{"compound": "Heusler InPd2Sc", "system": "Ni_{Pd}, substituted fraction x = 1/16", "method": "DFT (PBEsol)", "substitutional energy [eV]": 0.86}
{"compound": "Ta3Sn", "space_group": "Pm-3n", "system": "Zn substituting for Ta, 1 in 24", "method": "DFT (r2SCAN)", "substitutional energy [eV]": 0.62}
{"compound": "Zn2SiO4", "space_group": "I-42d", "system": "Bi substituting for Zn, 1 in 8", "method": "DFT (r2SCAN)", "substitutional energy [eV]": 3.95}
{"compound": "AuGa4Y2Zn3", "space_group": "C222", "system": "Cd_{Ga} (site 1 of 3), substituted fraction x = 1/12", "method": "SOGGA11", "remark": "doubtful: it includes the strain energy of another functional's geometry", "substitutional energy [eV]": 0.39}
{"compound": "wurtzite-stannite Cu2HgS4Si", "system": "C_{S} (site 1 of 3), substituted fraction x = 1/16", "method": "hybrid DFT (HSE06)", "substitutional energy [eV]": 4.43}
{"compound": "ordered CaSn0.5Ge0.5Se2", "space_group": "P2/m", "system": "Li_{Ge}, substituted fraction x = 1/4", "method": "SG4", "remark": "doubtful: it includes the strain energy of another functional's geometry", "substitutional energy [eV]": -1.46}
{"compound": "monoclinic Ba2BiO6Sb", "system": "Ge_{Bi}, substituted fraction x = 1/4", "method": "rev-vdW-DF2", "remark": "doubtful: it includes the strain energy of another functional's geometry", "substitutional energy [eV]": 0.44}
{"compound": "Al4AsGa3P6", "space_group": "Cm", "system": "In_{Ga} (site 1 of 3), substituted fraction x = 1/9", "method": "hybrid DFT (HSE06)", "remark": "doubtful: it includes the strain energy of another functional's geometry", "substitutional energy [eV]": 0.44}
{"compound": "zinc-blende GaN", "space_group": "F-43m", "system": "Br substituting for N, 1 in 16", "method": "DFT-LDA", "remark": "doubtful: it includes the strain energy of another functional's geometry", "substitutional energy [eV]": 5.29}
{"compound": "AsAu5Mg", "space_group": "P4/mmm", "system": "Zn_{Au} (10-fold site), substituted fraction x = 1/20", "method": "DFT (PBEsol)", "substitutional energy [eV]": -0.19}
{"compound": "rock salt tin telluride", "space_group": "Fm-3m", "system": "Ru_{Sn}, substituted fraction x = 1/16", "method": "DFT-LDA", "remark": "doubtful: it includes the strain energy of another functional's geometry", "substitutional energy [eV]": 2.09}
{"compound": "C2I3N2Rb", "space_group": "Pmmn", "system": "Se_{I} (1-fold site), substituted fraction x = 1/12", "method": "r2SCAN+rVV10", "remark": "doubtful: it includes the strain energy of another functional's geometry", "substitutional energy [eV]": 1.12}
{"compound": "Cd3Se7Zn4", "space_group": "R3", "system": "In_{Cd}, substituted fraction x = 1/6", "method": "DFT-LDA", "remark": "doubtful: it includes the strain energy of another functional's geometry", "substitutional energy [eV]": 0.96}
{"compound": "V5S8 (pentavanadium octasulfide)", "space_group": "C2/m", "system": "Ru_{V} (site 1 of 3), substituted fraction x = 1/10", "method": "DFT (r2SCAN)", "remark": "doubtful: it includes the strain energy of another functional's geometry", "substitutional energy [eV]": 1.55}
{"compound": "Ni4O8Zn", "space_group": "R-3m", "system": "Co_{Ni} (site 1 of 2), substituted fraction x = 1/8", "method": "DFT (PBEsol)", "remark": "not the ground state; doubtful", "substitutional energy [eV]": -0.54}
{"compound": "C5Si3TaTi", "space_group": "P3m1", "system": "Zr_{Ta}, substituted fraction x = 1/4", "method": "r2SCAN+SOC", "remark": "doubtful: it includes the strain energy of another functional's geometry", "substitutional energy [eV]": 0.03}
{"compound": "In3P2As", "space_group": "P-4m2", "system": "Ga substituting for In (site 2 of 3), 1 in 24", "method": "r2SCAN+rVV10", "substitutional energy [eV]": -0.10}
{"compound": "IrTe3Y4", "space_group": "Cmmm", "system": "La_{Y} (next to 2 Ir and 4 Te), substituted fraction x = 1/16", "method": "DFT (PBEsol)", "substitutional energy [eV]": -0.26}
{"compound": "N4YZr4", "space_group": "I4/m", "system": "O_{N}, substituted fraction x = 1/16", "method": "MACE-MPA-0 (machine-learned potential)", "substitutional energy [eV]": -1.53}
{"compound": "MoNi5Pt6", "space_group": "Cmmm", "system": "Cu_{Pt} (next to 2 Mo, 6 Ni and 4 Pt), substituted fraction x = 1/18", "method": "BEEF-vdW", "remark": "doubtful: it includes the strain energy of another functional's geometry", "substitutional energy [eV]": 0.30}
{"compound": "Mg2PdY", "space_group": "Cmcm", "system": "Pt_{Pd}, substituted fraction x = 1/6", "method": "AM05", "remark": "doubtful: it includes the strain energy of another functional's geometry", "substitutional energy [eV]": -0.67}
{"compound": "BrF2KPb", "space_group": "C2/c", "system": "Ba_{K}, substituted fraction x = 1/6", "method": "PET-OMAD-S (machine-learned potential)", "substitutional energy [eV]": -1.69}
{"compound": "AgCuAu2Sn2", "space_group": "C2/m", "system": "Cd substituting for Ag, 1 in 6", "method": "hybrid DFT (HSE06)", "substitutional energy [eV]": 0.05}
{"compound": "NiC4N6 (nickel dicyanamide)", "space_group": "P4_2/mnm", "system": "Ga_{Ni}, substituted fraction x = 1/4", "method": "r2SCAN+rVV10", "substitutional energy [eV]": 0.33}
{"compound": "skutterudite rhodium triphosphide", "system": "Ru_{Rh}, substituted fraction x = 1/8", "method": "DFT (r2SCAN)", "substitutional energy [eV]": 0.35}
{"compound": "beta-zinc diphosphide", "system": "Cl_{P} (site 3 of 4), substituted fraction x = 1/16", "method": "DFT (r2SCAN)", "substitutional energy [eV]": 0.61}
{"compound": "Mg4RbSb3", "space_group": "R-3m", "system": "In_{Mg} (4-fold site), substituted fraction x = 1/16", "method": "LAK", "remark": "doubtful: it includes the strain energy of another functional's geometry", "substitutional energy [eV]": 0.96}
{"compound": "LaNiBi", "space_group": "P63/mmc", "system": "Pb substituting for Bi, 1 in 12", "method": "r2SCAN+SOC", "remark": "doubtful: it includes the strain energy of another functional's geometry", "substitutional energy [eV]": 0.53}
{"compound": "InN2Zr3", "space_group": "P6_3/mmc", "system": "C_{N}, substituted fraction x = 1/12", "method": "SevenNet-l3i5 (machine-learned potential)", "substitutional energy [eV]": 1.44}
{"compound": "Mn5Si3-type Si3Zr5", "system": "In_{Zr} (15-fold site), substituted fraction x = 1/20", "method": "hybrid DFT (HSE06)", "substitutional energy [eV]": 2.09}
{"compound": "L12 Ag3In", "system": "Nb_{Ag}, substituted fraction x = 1/24", "method": "DFT (PBEsol)", "remark": "doubtful", "substitutional energy [eV]": 0.97}
{"compound": "As2GeTe4", "space_group": "R-3m", "system": "P_{Ge}, substituted fraction x = 1/4", "method": "rVV10", "remark": "doubtful", "substitutional energy [eV]": 1.03}